Calculated properties

La3Te2S [P-3m1], at 4 GPa
functional: PBEsol
bulk resistivity at room temperature: 29.4 micro-ohm cm

LaRhGe [P4/nmm, No. 129]
functional: PBEsol
bulk resistivity at room temperature: 58.1 micro-ohm cm

Sc₂AlN [P6₃/mmc, No. 194]
functional: PBEsol
bulk resistivity at room temperature: 27.1 micro-ohm cm

CaIrGaSi [R3m, No. 160]
functional: r2SCAN
bulk resistivity at room temperature: 22.5 micro-ohm cm

Ca2Cu2In [Immm]
functional: PBEsol
bulk resistivity at room temperature: 15.9 micro-ohm cm